Simulation summary

- gas-phase dissociative electron attachment e⁻ + SeMeCl → SeCl⁻ + CH3: PBE0-D3(BJ)//ωB97X-D3(BJ) (remark: not checked against measurements) thermochemical reaction threshold ΔE(0 K) 0.24 eV
- nickel monoaluminide in Pm3̄m, isotropic in-plane tensile strain, (100) orientation, out-of-plane lattice spacing optimized: r2SCAN (remark: past the first instability in r2SCAN) dilatation (V − V0)/V0 at ε_biaxial = 20% 29.0 %, dilatation (V − V0)/V0 at ε_biaxial = 22% 32.7 %, dilatation (V − V0)/V0 at ε_biaxial = 24% 36.6 %, dilatation (V − V0)/V0 at ε_biaxial = 26% 40.5 %, dilatation (V − V0)/V0 at ε_biaxial = 28% 44.4 %
- β-Si3N4 in P63/m, B on Si's site next to interstitial H, charge 0, C1 symmetry, local vibrational mode: the 2nd highest of 4, a bend or wag of H across its bond to N: r2SCAN harm. freq. 1225 1/cm, harmonic LVM frequency for ¹⁰B instead of ¹¹B at the defect B site 1229 1/cm, harmonic wavenumber after ¹⁴N → ¹⁵N isotope substitution at an N site 1.01 Å from the defect H atom 1218 1/cm
- melt-quenched amorphous InGaZnO₄ (quench rate 270 K/ps), O atom (bonded to 3 Ga; 3.73 Å from the defect) at interstitial H (charge +1; as a hydroxyl; nearest metals Ga at 2.5 Å, Ga at 2.6 Å, Ga at 2.7 Å, In at 2.8 Å and Zn at 2.8 Å): LAK on r2SCAN geometries (remark: such values missed their lab check; a learned potential made the glass) ¹⁷O quadrupolar coupling constant C_Q 5.24 MHz
- the reaction cyclo[CH(SiH)CHCHCHCH]* → cyclo[CH(Si)CHCHCHCH]* + H* on Si-terminated C49-TiSi2(021) (axes a < c < b): rev-vdW-DF2 stretched Si-H bond length in the TS geometry (bond breaking) 2.24 Å, absolute value of the transition-state imaginary frequency, frozen slab 658 1/cm, q_Bader(ads) at the TS -0.38 e, zero-point energy correction to the forward activation energy -0.09 eV
- (437̄3) twin in hcp Ru: RPBE (remark: the same calculation in r2SCAN missed its lab check; a lower structure may exist; may depend on the cell's size) grain boundary energy 1.842 J m-2
- α-cristobalite SiO2(101) with 4.9 single silanols per nm², surface O atom (bonded to Si, and to Si of the adsorbate; 0.3 Å below the adsorbate-free surface's top heavy atom) beside the adsorbed product of the step O-H* + Si(nPr)Cl3 → O-Si(nPr)Cl2* + HCl, coverage 0.61 per nm²: PBEsol ΔSCF on r2SCAN+rVV10 geometries (remark: its lab check passed, but had no case like this; the product may have lower forms) binding energy Eb of the oxygen 1s level with respect to the vacuum level of the surface without adsorbates (calibrated to one measured line) 538.14 eV, oxygen 1s core-electron binding energy shift (ΔCEBE) from the same level in the substrate 0.20 eV
- W in place of one Rh atom 4.0 Å below the Rh(110) surface: RPBE on rescaled rev-vdW-DF2 geometries (remark: the same calculation in rev-vdW-DF2 missed its lab check on pure metals) W-for-Rh substitution energy vs. solid tungsten and rhodium -1.17 eV, energy change on moving the impurity to this site from an equivalent site 5.2 Å below the surface -0.10 eV